Calculated properties

crystal  space group  system  method  result
ordered Cd0.625Zn0.375Se0.25Te0.75  #160  -  r2SCAN  lattice constant a 4.433 Å; lattice constant c 87.82 Å
clinoenstatite-type MgGeO3  -  Mo at the Mg position (site 2 of 2), 25% Mo  r2SCAN  lattice constant a 9.643 Å; lattice constant b 8.992 Å; lattice constant c 5.301 Å; mean distance from the doped site to its 6 nearest neighbours 2.141 Å; change in volume per atom 3.657 %